Simulation summary

## ordered Si₀.₅Ge₀.₅ (P1, No. 1), neutral Ge-site vacancy (VGe) (next to 1 Ge and 3 Si), 36-atom cell
PBEsol results
remark: doubtful: the moment doesn't fit the electron count, so bands are partly filled on this k-mesh
net spin magnetisation per cell: 0.500 μ_B
largest atomic spin magnetic moment: 0.089 μ_B

## TiNbB₂ (Amm2, No. 38), (010)-oriented surface, 8.2 Å film
r2SCAN+rVV10+SOC results
N(E) within ~0.2 eV of EF: 0.656 states/eV per atom

## ordered Ga₀.₈Al₀.₂Sb (Imm2, No. 44), (100)-oriented surface, 6.6 Å film
r2SCAN results
mean nearest-neighbor separation: 2.653 Å
slab thickness between the outermost nuclei: 4.866 Å
closest atom–atom distance: 2.639 Å

## ordered NbAs₀.₅P₀.₅ (Imm2, No. 44), (010)-oriented surface, 3.4 Å film
PBE results
CBM depth below vacuum: 4.89 eV

## B2NP (R3m), (11-20) surface, 4.3 Å film
PET-OMAD-S (machine-learned potential) results
surface energy: 1.14 J/m2

## ZrTiN2 (R-3m), (11-20) surface, 6.2 Å film
PBEsol results
WF: 2.96 eV

## Hf5S6Se4 (P3m1), Bi substituting for Hf (site 4 of 5), 1 in 15
PBE+D3(BJ) results
cell parameter a: 3.669 Å
cell length c: 29.48 Å
avg. dopant–NN distance (6 neighbors): 2.728 Å
change in average atomic volume: 0.998 %

## CdZn₂S₂Se (Imm2, No. 44), (100)-oriented surface, 6.0 Å film
PBE+D4 results
remark: doubtful: it includes the strain energy of another functional's geometry
surface energy: 0.57 J/m2

## Cs₂MnHF₅ (I4mm, No. 107)
PBEsol results
theoretical density: 4.018 g/cc
mean nearest-neighbor separation: 2.060 Å
cell parameter a: 6.284 Å
cell length c: 8.724 Å
average distance from F to the nearest atom: 1.835 Å
average distance from H to the nearest atom: 1.580 Å

## θ-TaN (P6̄m2, No. 187)
PBEsol results
calculated bandgap energy: 0.00 eV
measured: TaN (ε, hexagonal, P-62m): band gap 0 eV (a metal, no gap)

## Zr₃VC₄ (Pm3̄m, No. 221), Ta incorporated on the vanadium sublattice (Ta_V), 1 in 4
rev-vdW-DF2 results
N(E) within ~0.4 eV of EF: 0.358 states/eV per atom

## Nd₂CuO₄ (I4/mmm, No. 139), (100)-oriented surface, 3.9 Å film
PBEsol results
surface energy: 1.09 J/m2

## Al₄Hf₂C₅ (C2/m, No. 12), N incorporated on the C sublattice (NC) (next to 5 Al), 1 in 15
r2SCAN results
N(E) within ~0.4 eV of EF: 0.071 states/eV per atom

## rutile SnO₂ (P4₂/mnm, No. 136), under +2% of biaxial strain in the (001) plane
HSE06@PBE results
calculated largest eigenvalue gap in the neighborhood of the Fermi level: 2.550 eV
calculated energy gap between occupied and unoccupied states: 2.550 eV
measured: unstrained SnO2 (rutile, P42/mnm): band gap 3.5 eV

## CaZn₃Cu₂ (Cmmm, No. 65)
MACE-MPA-0 (machine-learned potential) results
polycrystalline transverse sound velocity: 2.381 km s⁻¹
elastic-constant Debye temperature TD: 308.3 K

## TiAl2 (I41/amd), Hf substituting for Ti, 1 in 8
TPSS results
remark: doubtful: it includes the strain energy of another functional's geometry
ΔE_sub: 0.13 eV

## HfWN₂O₂ (Pc, No. 7)
PBEsol results
bulk modulus B: 238 GPa

## SrBiTe₂F, neutral Bi-on-Sr antisite (BiSr) in a sheet, 20-atom cell
r2SCAN results
remark: doubtful
WF: 4.12 eV

## TaVO₅ (P2₁/m, No. 11), N incorporated on the O sublattice (N_O) (site 2 of 5), 10% N
PBEsol results
remark: doubtful: the moment doesn't fit the electron count, so bands are partly filled on this k-mesh
calculated largest eigenvalue gap in the neighborhood of the Fermi level: 0.374 eV
calculated energy gap between occupied and unoccupied states: 0.000 eV

## Ni₃Sn (P6₃/mmc, No. 194), (0001)-oriented surface, 4.2 Å film
WC results
N(E) within ~0.2 eV of EF: 1.417 states/eV per atom

## MoSSe (Imm2, No. 44), two-dimensional (2D) nanosheet, 1 layer
MS2 results
ionization potential (IP): 5.70 eV

## ordered AuBr₀.₇₅Cl₀.₂₅ (Imm2, No. 44)
PBE results
harmonic mean of the directional hole effective masses: 0.698 m_0
mixing energy relative to AuCl and AuBr in the I41/amd structure: 0.456 meV per atom

## Hf₂ZrSe₆ (C2/m, No. 12), two-dimensional (2D) nanosheet, 1 layer
HSE06@PBE results
CBM depth below vacuum: 4.66 eV

## ordered Ga₀.₅Al₀.₅P (I4̄2d, No. 122), (110)-oriented surface, 7.7 Å film
HSE06@PBE results
CBM depth below vacuum: 4.03 eV